When Al on the Si site at the (114)[11̄0] symmetric tilt grain boundary in C11b MoSi₂ (areal solute density 1/0.81 nm⁻²) is calculated with DFT (PBEsol) (remark: not checked against measurements), the segregation energy from a substitutional site in bulk MoSi2 (negative if bound) (most stable site) is -0.11 eV.
When As substituting for Si at the coincidence interface of tetragonal MoSi2(110) with Ta-terminated WC-type TaN(0001) (one solute atom per 0.71 nm², matched at 4:9 surface cells, rotated by 0.1°, TaN strained by 2.8% and 2.5%) is calculated with RPBE (remark: not checked against measurements; an idealized interface, with no sites tried inside the TaN), the segregation energy from a substitutional site in bulk MoSi2 (negative if bound) (most stable site) is -0.16 eV.
When Si on the Mo site at the tetragonal MoSi₂(110)/TiN(001) coincidence interface (antisite replacing Mo, d = 1.2 Å from the interface plane, antisite density 1/1.06 nm⁻², coincidence cell 6:12, twist 1.7°, ε(TiN) = 2.7%, -3.8%) is calculated with DFT (r2SCAN) (remark: not checked against measurements; an idealized interface, with no sites tried inside the TiN), the segregation energy from a substitutional site in bulk MoSi2 (negative if bound) is -2.88 eV.
When Sb on the Si site at the metastable configuration of the tetragonal MoSi₂(110)/α-quartz SiO₂(0001) coincidence interface, quartz O-terminated (substitutional at the Si site under greatest compression, 1.59 nm² per solute, 9:7 supercell matching, rotation 19°, in-plane strain in SiO₂ of 4.4% and 4%) is calculated with DFT (r2SCAN) (remark: not checked against measurements; an idealized interface, with no sites tried inside the SiO2; the partner has distorted; the clean interface may be only metastable; the host has moments that may be an artifact), the segregation energy from a substitutional site in bulk MoSi2 (negative if bound) is -0.02 eV.
We ran DFT (r2SCAN) on Ru replacing Mo at the coincidence interface between tetragonal MoSi₂ (110) and β-phase Si₃N₄ (0001) (substituting for Mo 1.1 Å from the interface plane, one solute atom per 0.53 nm², matched at 3:1 surface cells, rotated by 29.9°, Si₃N₄ strained by 3.1% and 2.8%) (remark: not checked against measurements; an idealized interface, with no sites tried inside the Si3N4) and found that its segregation energy from a substitutional site in bulk MoSi2 (negative if bound) is -2.11 eV.
We ran RPBE on Al substituting for Mo at the coincidence interface of tetragonal MoSi₂(110) with Si-terminated 3C-SiC(111) (areal solute density 1/0.71 nm⁻², commensurate 4:9 surface cells, θ = 0.1°, ε(SiC) = -2%, -2.3%) (remark: not checked against measurements; an idealized interface, with no sites tried inside the SiC) and found that its segregation energy from a substitutional site in bulk MoSi2 (negative if bound) (most stable site) is -2.13 eV.
We ran DFT (r2SCAN) on an Sb atom replacing Si at the coincident-lattice interface between tetragonal MoSi₂(110) and the (0001) face of Ru (substituting on the most compressed Si site, solute coverage 1 atom/1.24 nm², coincidence of 7:19 surface cells, twist angle 4.2°, in-plane strain in Ru of 1.6% and 1.3%) (remark: not checked against measurements; an idealized interface, with no sites tried inside the Ru) and found that its segregation energy from a substitutional site in bulk MoSi2 (negative if bound) is -0.13 eV.
When B at a Si site of the coincidence interface joining the (110) face of tetragonal MoSi₂ to the (110) face of bcc Ta (1 solute per 1.06 nm², 3:7 surface unit cell match, twist angle 24.7°, Ta strain 1.4% and -3.1%) is calculated with RPBE (remark: not checked against measurements; an idealized interface, with no sites tried inside the Ta; the solute relaxes over 1 Å off that site), the segregation energy from a substitutional site in bulk MoSi2 (negative if bound) (most stable site) is -0.17 eV.